We ran DFT-r2SCAN on a Zn atom (bonded to 4 O; 3.79 Å from the defect) at interstitial H (charge -1; as H on metal; nearest metals Zn at 1.8 Å, In at 2.0 Å, Zn at 2.8 Å, Zn at 3.0 Å and In at 3.0 Å) in amorphous indium zinc oxide with an atomic In:Zn ratio of 1:2 (remark: such values missed their lab check; a learned potential made the glass; usually not the lowest form at this charge) and found that its ⁶⁷Zn NQCC (C_Q) is -12.6 MHz and its electric field gradient asymmetry parameter is 0.88.

When a Zn atom (bonded to 4 O; 3.93 Å from the defect) at an O vacancy holding one H (charge +1; as H on metal; the missing O was bonded to 1 Ga and 2 Zn; nearest metals Zn at 1.6 Å, Zn at 1.9 Å, Ga at 2.8 Å, Ga at 3.2 Å and Ga at 3.4 Å) in amorphous gallium zinc oxide with an atomic Ga:Zn ratio of 1:1 is calculated with DFT-r2SCAN (remark: such values missed their lab check; a learned potential made the glass; includes a lasting rearrangement of the glass), the ⁶⁷Zn NQCC (C_Q) is 24.3 MHz and the electric field gradient asymmetry parameter is 0.68.

When a Zn atom (with a share of the trapped electrons; neighbours O at 2.01, 2.01 and 2.23 Å; nearest metal Ga at 2.49 Å; 1.6 Å from the defect) at an O vacancy (charge 0; the missing O was bonded to 2 Ga and 1 Zn; nearest metals Zn at 1.6 Å, Ga at 1.7 Å, Ga at 2.4 Å, Ga at 3.1 Å and Ga at 3.2 Å) in amorphous Ga-Zn oxide (Ga:Zn = 2:1) is calculated with HSE06 on r2SCAN geometries (remark: such values missed their lab check; a learned potential made the glass), the ⁶⁷Zn NQCC (C_Q) is 25.5 MHz and the electric field gradient asymmetry parameter is 0.27.

We ran HSE06 on r2SCAN geometries on a Zn atom (bonded to 3 O; to 4 O without the defect; 2.57 Å from the defect) at an O vacancy (charge +2; the missing O was bonded to 1 Ga and 3 Zn; nearest metals Ga at 2.1 Å, Zn at 2.4 Å, Zn at 2.4 Å, Zn at 2.6 Å and Zn at 3.3 Å) in amorphous gallium zinc oxide with an atomic Ga:Zn ratio of 1:2 (remark: such values missed their lab check; a learned potential made the glass; includes a lasting rearrangement of the glass) and found that its ⁶⁷Zn NQCC (C_Q) is 54.1 MHz.

When a Zn atom (bonded to 4 O; 3.62 Å from the defect) at interstitial H (charge -1; as H on metal; nearest metals Zn at 1.6 Å, Zn at 1.9 Å, Zn at 2.1 Å, Zn at 3.0 Å and Zn at 3.1 Å) in amorphous indium zinc oxide with an atomic In:Zn ratio of 1:5 is calculated with HSE06 on r2SCAN geometries (remark: such values missed their lab check; a learned potential made the glass; usually not the lowest form at this charge), the ⁶⁷Zn NQCC (C_Q) is -16.4 MHz.

We ran DFT-r2SCAN on a Zn atom (neighbours O at 1.91, 1.94, 2.05 and 2.32 Å; nearest metal Ga at 3.00 Å; 2.55 Å from the defect) at an O vacancy (charge +2; the missing O was bonded to 1 In, 1 Ga and 1 Zn; nearest metals Zn at 2.5 Å, In at 2.8 Å, Ga at 2.9 Å, Ga at 3.2 Å and Zn at 3.3 Å) in non-crystalline In–Ga–Zn oxide with [In]:[Ga]:[Zn] = 1:2:1 (remark: such values missed their lab check; a learned potential made the glass) and found that its ⁶⁷Zn NQCC (C_Q) is 36.5 MHz and its electric field gradient asymmetry parameter is 0.77.

When a Zn atom (bonded to 4 O; 3.48 Å from the defect) at an O vacancy (charge +2; the missing O was bonded to 1 Ga and 2 Zn; nearest metals Zn at 2.2 Å, Zn at 2.3 Å, Ga at 2.7 Å, Ga at 3.1 Å and Zn at 3.3 Å) in amorphous Ga-Zn oxide (Ga:Zn = 1:5) is calculated with DFT-r2SCAN (remark: such values missed their lab check; a learned potential made the glass; includes a lasting rearrangement of the glass), the ⁶⁷Zn NQCC (C_Q) is -13.0 MHz and the electric field gradient asymmetry parameter is 0.67.

We ran LAK on r2SCAN geometries on a Zn atom (bonded to 4 O; 3.76 Å from the defect) at an O vacancy (charge +2; the missing O was bonded to 1 Ga and 3 Zn; nearest metals Zn at 2.0 Å, Zn at 2.1 Å, Zn at 2.1 Å, Ga at 2.5 Å and Zn at 3.2 Å) in non-crystalline In–Ga–Zn oxide with [In]:[Ga]:[Zn] = 1:3:6 (remark: such values missed their lab check; a learned potential made the glass) and found that its ⁶⁷Zn NQCC (C_Q) is -19.7 MHz.

We ran DFT-r2SCAN on a Zn atom (bonded to 4 O; 2.51 Å from the defect) at an O vacancy holding one H (charge +1; as H on metal; the missing O was bonded to 1 In and 3 Zn; nearest metals Zn at 1.8 Å, In at 2.1 Å, Zn at 2.5 Å, Zn at 2.6 Å and Zn at 2.9 Å) in amorphous indium zinc oxide with an atomic In:Zn ratio of 1:3 (remark: such values missed their lab check; a learned potential made the glass; the sign means little, as η is near 1) and found that its ⁶⁷Zn NQCC (C_Q) is 26.6 MHz and its electric field gradient asymmetry parameter is 0.96.

We ran DFT-r2SCAN on a Zn atom (bonded to 4 O; 3.38 Å from the defect) at an O vacancy holding one H (charge -1; as H on metal; the missing O was bonded to 3 In and 1 Ga; nearest metals In at 2.2 Å, In at 2.6 Å, Ga at 2.7 Å, In at 2.8 Å and In at 3.3 Å) in non-crystalline In–Ga–Zn oxide with [In]:[Ga]:[Zn] = 5:1:6 (remark: such values missed their lab check; a learned potential made the glass; it may ionize in a larger cell; metals trap two of the electrons, and in HSE06 such forms are almost never as stable as charge +1) and found that its ⁶⁷Zn NQCC (C_Q) is 18.4 MHz and its electric field gradient asymmetry parameter is 0.68.

We ran LAK on r2SCAN geometries on a Zn atom (bonded to 5 O at 1.98 to 2.30 Å) in non-crystalline In–Ga–Zn oxide with [In]:[Ga]:[Zn] = 3:2:1 (sample 5, generated by quenching, no defect introduced) (remark: such values missed their lab check; a learned potential made the glass) and found that its ⁶⁷Zn NQCC (C_Q) is 18.8 MHz.

We ran DFT-r2SCAN on a Zn atom (neighbours O at 1.92 and 1.94 Å; H at 1.53 Å; nearest metal Zn at 2.87 Å; 1.53 Å from the defect) at an O vacancy with one H 3.0 Å away (charge -1; as H on metal; the missing O was bonded to 2 In and 1 Zn; the metals nearest to the vacant site are In at 1.4 Å, In at 2.4 Å, Zn at 2.6 Å, Ga at 3.1 Å and In at 3.7 Å) in amorphous InGaZnO4 of low density (4.75 g/cm³) (remark: such values missed their lab check; a learned potential made the glass; metals trap two of the electrons, and in HSE06 such forms are almost never as stable as charge +1) and found that its ⁶⁷Zn NQCC (C_Q) is 51.8 MHz and its electric field gradient asymmetry parameter is 0.63.

When a Zn atom (bonded to 4 O; to 5 O without the defect; 2.63 Å from the defect) at an O vacancy with one H 3.9 Å away (charge -1; as H on metal; the missing O was bonded to 1 In, 2 Ga and 1 Zn; the metals nearest to the vacant site are Zn at 1.5 Å, Ga at 1.8 Å, Ga at 2.1 Å, Zn at 2.6 Å and In at 3.6 Å) in amorphous In-Ga-Zn oxide (In:Ga:Zn = 2:3:1) is calculated with DFT-r2SCAN (remark: such values missed their lab check; a learned potential made the glass; metals trap two of the electrons, and in HSE06 such forms are almost never as stable as charge +1), the ⁶⁷Zn NQCC (C_Q) is 34.8 MHz and the electric field gradient asymmetry parameter is 0.47.

When a Zn atom (bonded to 4 O at 1.91 to 2.08 Å) in non-crystalline In–Ga–Zn oxide with [In]:[Ga]:[Zn] = 1:4:1 (sample 7, generated by quenching, no defect introduced) is calculated with r2SCAN with semicore states (remark: such values missed their lab check; a learned potential made the glass), the ⁶⁷Zn NQCC (C_Q) is 49.9 MHz.

We ran LAK on r2SCAN geometries on a Zn atom (bonded to 4 O; 3.46 Å from the defect) at an O vacancy holding two H (charge 0; as two H on metals; the missing O was bonded to 1 In, 1 Ga and 2 Zn; nearest metals Ga at 1.8 Å, Zn at 2.1 Å, In at 2.4 Å, Zn at 2.6 Å and Ga at 3.3 Å) in non-crystalline In–Ga–Zn oxide with [In]:[Ga]:[Zn] = 1:1:4 (remark: such values missed their lab check; a learned potential made the glass) and found that its ⁶⁷Zn NQCC (C_Q) is -19.9 MHz.

When a Zn atom (bonded to 4 O; 3.02 Å from the defect) at interstitial H (charge +1; as a hydroxyl; nearest metals Zn at 2.4 Å, In at 2.7 Å, In at 2.7 Å, Zn at 2.9 Å and Zn at 3.0 Å) in non-crystalline In–Ga–Zn oxide with [In]:[Ga]:[Zn] = 2:1:3 is calculated with HSE06 on r2SCAN geometries (remark: such values missed their lab check; a learned potential made the glass), the ⁶⁷Zn NQCC (C_Q) is 32.5 MHz.